DFT results

Nb7Zr (R-3m)
functional: r²SCAN
nearest neighbours (Nb–Nb): 2.80 Å
nearest neighbours (Zr–Nb): 2.89 Å

Rh3LiK4O8 (R-3m)
functional: r²SCAN
nearest neighbours (Rh–O): 2.03 Å
nearest neighbours (Li–O): 2.18 Å
nearest neighbours (K–O): 2.55 Å

C12H38CuN16O12 (P-1)
functional: r2SCAN+rVV10
nearest neighbours (O–H): 0.98 Å
nearest neighbours (N–H): 1.01 Å
nearest neighbours (C–H): 1.09 Å
nearest neighbours (C–N): 1.30 Å
nearest neighbours (O–N): 1.37 Å
nearest neighbours (Cu–N): 1.93 Å

RbCaRhCl6 (P312)
functional: r2SCAN+rVV10
nearest neighbours (Rh–Cl): 2.36 Å
nearest neighbours (Ca–Cl): 2.71 Å
nearest neighbours (Rb–Cl): 3.23 Å

WTa3K2O12 (R-3m)
functional: r²SCAN
nearest neighbours (W–O): 1.90 Å
nearest neighbours (Ta–O): 1.97 Å
nearest neighbours (K–O): 3.16 Å

PdY2La (Cmcm)
functional: r²SCAN
nearest neighbours (Y–Pd): 2.90 Å
nearest neighbours (La–Pd): 3.05 Å

TaCu2KS4 (Ama2)
functional: r²SCAN
nearest neighbours (Ta–S): 2.28 Å
nearest neighbours (Cu–S): 2.31 Å
nearest neighbours (K–S): 3.41 Å

CdLuRbTe3 (Cmcm)
functional: r2SCAN+rVV10
nearest neighbours (Cd–Te): 2.78 Å
nearest neighbours (Lu–Te): 3.06 Å
nearest neighbours (Rb–Te): 3.66 Å